Task: estimate the mBEEF result for a neutral Al interstitial (Al_i) in Ag5Al in #123 (24-atom supercell).
Answer: density of electronic states g(E) within roughly 0.4 eV on either side of the Fermi level 0.235 states/eV per atom